DFT results

Formula	Case	Method	Remark	Result
amorphous SiO$_{2}$ surface model (OH coverage = 4.1 nm⁻²)	band of the antisymmetric Si-C stretch of CH3 bonded to Si (mixed with the rock of CH3 bonded to Si; skeletal bend at Si bonded to two C, N and O; one mode per cell) at the reacting site after the step O-H* + SiMe3(NMe2) → O-SiMe2(NMe2)* + CH4, supercell cross-section 1.5 nm²	PBEsol	one small patch, and a learned potential made the glass; the product may have lower forms	bond length averaged over the stretching bonds 1.854 Å
Si(100)-(2×1), with one H on each dimer atom	band of the antisymmetric C-H stretch of CH3 bonded to N (the lower in wavenumber of 2 such; 5 modes per cell) at the reacting site after the step Si-H* + Hf(NEtMe)4 → Si-Hf(NEtMe)3* + HNEtMe, 1.2 nm² cell	r2SCAN+rVV10	the product may have lower forms	bond length averaged over the stretching bonds 1.100 Å; bond-projected interatomic force constant in Cartesian coordinates 27.8 eV/Å²